Calculated properties

Formula; Symmetry; System; Functional; Remark; Result
ZrO₂ in space group Pca2₁ (No. 29); -; (111) film, -2% biaxial strain, single domain, axis 1 = long axis, axis 3 ∥ P (fluorite reference); r2SCAN meta-GGA; not checked against measurements; "stiffness coefficient C44 90 GPa; stiffness coefficient C55 95 GPa; stiffness coefficient C66 132 GPa"
Ru(0001) surface covered by disordered RuO₂ with 3.8 OH/nm² (Ru native-oxide model); -; reaction aniline → NHPh* + H* (by N-H scission), 1.57 nm² of surface per supercell; r2SCAN+rVV10; one patch of a glass that a learned potential made; "H–O separation at the saddle point for the bond that forms 1.05 Å; dTS(N–H) of the bond cleaved in the reaction 1.53 Å; lower limit of the transition-state imaginary frequency 196 cm-1"
amorphous InGaZnO₄ (a-InGaZnO₄); -; "Ga atom (bonded to 5 O; 3.59 Å from the defect) at an O vacancy holding one H (charge +1; as H on metal; the missing O was bonded to 3 In and 1 Zn; nearest metals In at 2.1 Å, In at 2.3 Å, In at 2.4 Å, Zn at 2.4 Å and Zn at 3.0 Å)"; r2SCAN meta-GGA; "such values missed their lab check; a learned potential made the glass"; "⁷¹Ga C_Q -19.4 MHz; quadrupolar asymmetry parameter ηQ 0.42"
L10 PtZn; P4/mmm; (111) top surface, current along [1-10], single crystal with fully diffuse surfaces; r2SCAN + a Boltzmann size-effect model; "not checked against measurements; its bulk resistivity comes from a calculation that missed its lab check"; "electrical resistivity as a 5 nm thin film at 295 K 12.5 μΩ·cm; electrical resistivity as a 10 nm thin film at 295 K 8.56 μΩ·cm; electrical resistivity as a 20 nm thin film at 295 K 6.27 μΩ·cm"
H-terminated Si(111) with one H per top-layer Si atom; -; "etch step (*Si)SiCl3 + Cl2(g) → *SiCl + SiCl4(g) (Cl2 breaking the last Si-Si back bond; once the site has reacted with 2 HCl), periodic surface cell, 1.15 nm² in area"; ωB97M-V//r2SCAN+rVV10; not checked against measurements; E_rxn, isolated reactants to isolated products -3.40 eV
amorphous CaMgSi2O6; -; reaction Si-O + H2O → Si-OH + H-O of one molecule with one Si-O bond, at one 1.62 Å bond picked as typical, with the attacked Si bonded to 4 O, and the leaving O to 1 Si and 2 Ca at angles of 94° and 108° to the bond; PBE0-D3(BJ) on r2SCAN+rVV10 geometries; "the same calculation in r2SCAN+rVV10 missed its lab check on reaction energies; a learned potential made the glass; other bonds change too; the search is unsure in glasses with a metal"; energy of reaction from the separated gas molecule and glass, negative when energetically favored -0.24 eV
isolated neutral Cd–In atom pair; -; energy: CM frame, scattering: classical, potential: repulsive part, state: lowest found; scalar-relativistic LDA; not checked against measurements; "elastic momentum-transfer cross section Qm at 100 eV 5.40 Å²; elastic momentum-transfer cross section Qm at 300 eV 3.51 Å²; elastic momentum-transfer cross section Qm at 1000 eV 1.96 Å²; elastic momentum-transfer cross section Qm at 3000 eV 1.07 Å²"
H₂(a) + Cl(a) → HCl(a) + H(a) on Ni(111); -; -; optB88-vdW//rev-vdW-DF2; not checked against measurements; reaction energy with each species adsorbed separately 0.84 eV
Al(CH₃)₂Cl adsorbed on the CH₃-precovered Al-terminated θ-CuAl₂(001) surface (6.8 CH₃/nm²); -; slab area 1.46 × 10⁻¹⁴ cm² per cell; optB88-vdW//rev-vdW-DF2; a rough estimate, and no saddle; E_pen through the adlayer (relative to the gas phase) 0.07 eV
zinc-blende InP; F4̄3m; point defect S_{P}, charge state +1; r2SCAN meta-GGA; "such values missed their lab check, which had only other elements; one k-point can split like atoms by about 0.3 eV"; "initial-state In 3d core-level shift (CLS) in binding energy vs. pristine bulk, mean over 3 atoms 2.6 Å from the defect centre 0.65 eV; defect-induced change in the 3d binding energy of one indium atom 2.7 Å from the center of the defect (initial-state model, relative to the perfect crystal) 0.64 eV; initial-state P 2p core-level shift (CLS) in binding energy vs. pristine bulk, mean over 11 atoms 4.2 Å from the defect centre 0.28 eV"
α-Al₂O₃; R3̄c; point defect Cd_{Al}, charge state -1; r2SCAN meta-GGA; -; "d_Cd–O (3 nearest O) 2.06 Å; harmonic cadmium–oxygen stretch constant for the 3 closest oxygen atoms 13.2 eV/Å²; Cd–O distance (4th to 6th nearest O atoms) 2.32 Å; k_stretch(Cd–O) for the 4th–6th nearest O 3.5 eV/Å²"
rutile TiO2 with 1 Te for Ti in 8 formula units; -; stress-free, space group C2/m; DFT-LDA; not checked against measurements; computed band gap 0.74 eV
V_O in a-Ga-Zn-O (Ga:Zn = 2:1); -; number of atoms: 168, sample index: 4; HSE06 + transition-state theory with r2SCAN prefactors; "a learned potential made the glass; not checked against measurements"; "Ea from an Arrhenius fit of the defect diffusivity over 100–400 °C, charge state +2 1.38 eV; log10 of the pre-exponential factor of the diffusion coefficient in cm²/s, q = +2, from 100 to 400 °C -1.8"
clean Si(001)-(2×1); -; "reaction SiH3Cl(g) → SiH2Cl* + H* (dissociative adsorption; SiH2Cl goes to the Ge atom and H to the Si atom) at the two atoms of one dimer (bare Si and bare Ge), slab model with a 2.36 nm² lateral cell"; r2SCAN+rVV10; -; "R(Si-Ge) in the transition-state geometry, new bond 2.63 Å; R(H-Si) in the transition-state geometry, new bond 1.57 Å; TS bond length of the Si–H bond that is cleaved 1.81 Å; lower limit of the transition-state imaginary frequency 128 cm-1"
elementary step SiI₂N(C(CH₃)(NCH₃))(CH₃)* → SiI₂* + Me-amd* on the silicon-terminated (111) surface of NiSi₂; -; Me-amd: N,N'-dimethylacetamidinate; rev-vdW-DF2; a reactant or product has no intact minimum; "dTS(N-Si), breaking bond 2.95 Å; imaginary frequency of the transition state (magnitude, rigid slab) 61 cm-1; net adsorbate charge at the transition state from Bader analysis -0.73 e; ZPE(TS) − ZPE(reactant state) -0.04 eV"
polar orthorhombic (Pca21) HfO2 with In on 6.25% of the cation sites and compensating vacancies on 1.56% of the O sites; -; (111) film at 0% biaxial strain, one quasi-random Hf30In2O63 cell; DFT (PBEsol); not checked against measurements; computed band gap (counting any defect levels) 3.50 eV